Calculated properties

When the surface reaction SiH₃CH₃* → SiH₂CH₃* + H* on silicon-terminated NbSi₂(101̄2) precovered with 3.9 N(CH₃)₂/nm² (lateral cell area: 1.53 nm²) is calculated with rev-vdW-DF2 (remark: the layer rearranges into a higher form than its reference, and a lower one may exist), the d(Si–H) at the transition state for the bond being cleaved is 2.05 Å, the absolute value of the transition-state imaginary frequency, frozen slab is 493 1/cm, the net adsorbate charge at the transition state from Bader analysis is -0.64 e and the ΔZPE‡ (forward) is -0.09 eV.
When the reaction SiH₄* + Cl* → SiH₃* + HCl* on Si-terminated Mo₃Si(110) precovered with 8.9 Cl per nm² (lateral cell area: 1.35 nm²) is calculated with rev-vdW-DF2 (remark: the layer rearranges into a higher form than its reference, and a lower one may exist), the d(Si–H) at the transition state for the bond being cleaved is 1.93 Å, the d(H–Cl) at the transition state for the incipient bond is 1.68 Å, the absolute value of the transition-state imaginary frequency, frozen slab is 823 1/cm, the net adsorbate charge at the transition state from Bader analysis is -0.37 e and the ΔZPE‡ (forward) is -0.07 eV.
We ran rev-vdW-DF2 on SiH₄* ⟶ SiH₃* + H* on a 17.7 nm⁻² Pt-precovered, Si-terminated PtSi(011) surface (b < a < c) (lateral cell area: 1.58 nm²) (remark: the saddle has no imaginary mode on a rigid slab) and found that its d(Si–H) at the transition state for the bond being cleaved is 1.66 Å, its net adsorbate charge at the transition state from Bader analysis is 0.18 e and its ΔZPE‡ (forward) is -0.01 eV.
When SiH₃Cl* → SiH₂Cl* + H* on Si-precovered Co/Si-terminated CoSi(100) (13.7 Si/nm²) (lateral cell area: 1.17 nm²) is calculated with rev-vdW-DF2, the d(Si–H) at the transition state for the bond being cleaved is 1.77 Å, the absolute value of the transition-state imaginary frequency, frozen slab is 90 1/cm, the net adsorbate charge at the transition state from Bader analysis is -0.36 e and the ΔZPE‡ (forward) is -0.08 eV.